{"formula": "hematite (iron sesquioxide)", "case": "(11-20) surface, film thickness 9.4 Å", "xc": "DFT-r2SCAN", "electron affinity [eV]": 5.72, "experiment": "Fe2O3 (α, R-3c): electron affinity = 4.5 eV"}
{"formula": "O1-nickel(IV) oxide", "xc": "PBEsol+SOC", "calculated widest gap near the Fermi level [eV]": 0.787, "calculated gap between filled and empty levels [eV]": 0.787}
{"formula": "Ca2TaIr4Si3", "sg": "P-4m2, No. 115", "case": "neutral silicon-on-iridium antisite (site 1 of 3), supercell size: 30 atoms", "xc": "DFT-PBEsol", "density of states within about 0.4 eV of the Fermi level [states/eV per atom]": 0.518}
{"formula": "NbMoNi2Al4", "sg": "P-4m2, No. 115", "xc": "DFT-PBEsol", "density of states within about 0.4 eV of the Fermi level [states/eV per atom]": 0.861}